| compound | symmetry | functional | formation energy from the elements [eV/atom] |
|---|---|---|---|
| Ni2FeTi3(PO4)6 | R3 | r2SCAN+U | -2.5 |
| Ga2 Ni6 Y3 | Im-3m | DFT (r2SCAN) | -0.5 |